Calculated properties

| compound | system | functional | remark | quadrupole coupling C_Q of ⁷¹Ga [MHz] |
|---|---|---|---|---|
| underdense amorphous InGaZnO4 of density 5.24 g/cm³ | Ga atom (bonded to 4 O at 1.81 to 1.86 Å) (the lower in coupling of 2 such), quenched sample no. 8, free of defects | r2SCAN with semicore states | such values missed their lab check; a learned potential made the glass | -7.5 |